Q: What does r²SCAN+U give for Pd4Cu3LaO12 (Im-3, no. 204)?
A: The magnetic moment is 0.16 μ_B/atom.

Q: What does r2SCAN give for Sn2Cu2Y (P4/nmm, no. 129)?
A: The average interband ε₂ between 800 and 2500 nm is 24.

Q: What does r2SCAN give for Au5Pd6Sc (Immm, no. 71) (remark: metallic, and in good metals electrons carry most of the heat)?
A: The ratio of bulk modulus to shear modulus is 3.38, the speed of sound (longitudinal) is 4.00 km/s, the v_t is 1.84 km/s, the average acoustic velocity is 2.08 km/s, the Θ_D is 244 K and the minimum lattice thermal conductivity is 0.67 W m⁻¹ K⁻¹.

Task: estimate the r2SCAN result for RhNi6Zr2 (C2/m, no. 12).
Answer: average QTAIM charge of Zr 1.66 e, average QTAIM charge of Ni -0.41 e and average QTAIM charge of Rh -0.86 e

Q: What does HSE06 give for GdTlSiSe4 (P2_1, no. 4)?
A: The calculated smallest valence-to-conduction band separation at the same k-point is 2.83 eV and the calculated SOC-corrected band gap is 2.57 eV.

Task: estimate the HSE06 result for B2 NaCl (Pm-3m).
Answer: calculated electronic band gap 5.43 eV
When NaCl (NaCl type, Fm-3m) is measured, the band gap is 8.5 eV.

Task: estimate the r2SCAN result for Pt9MnGe2 (P4/mmm, no. 123).
Answer: EFG tensor eigenvalue V_zz for Mn 0.49 ×10²¹ V/m², asymmetry parameter of the electric field gradient at Mn 0.19, Mn quadrupolar coupling magnitude 3.90 MHz, highest-frequency Mn NQR line 1.16 MHz, EFG tensor eigenvalue V_zz for Ge 0.09 ×10²¹ V/m² and asymmetry parameter of the electric field gradient at Ge 0.36

Task: estimate the r2SCAN result for Zn7AuBa2 (P-4m2, no. 115).
Answer: ρλ product along the least favorable axis 22.2 ×10⁻¹⁶ Ω m²

Q: What does r2SCAN give for Co3Pu4Ce (P4/mbm, no. 127)?
A: The ε_2^inter(3 eV) is 20 and the ε_2^inter(5 eV) is 8.4.

Q: What does r2SCAN give for ordered Sr0.25Ca0.75S (Cmmm, no. 65)?
A: The CBM effective mass is 0.45 m0.

Task: estimate the r2SCAN result for Mg3Hf2Ni2 (Cmmm).
Answer: average QTAIM charge of Mg 0.40 e, average QTAIM charge of Hf 1.24 e and average QTAIM charge of Ni -1.84 e

Q: What does r²SCAN+rVV10 give for LaI2Br (Cmcm, no. 63)?
A: The hole density-of-states effective mass is 1.4 m0, the effective density of states in the valence band at room temperature is 4.3e+19 per cm³ and the energy offset between the first and second valence bands is 0.21 eV.